Pb6SSe5 in C2/m
functional: hybrid DFT (HSE06)
calculated band gap Eg: 0.8 eV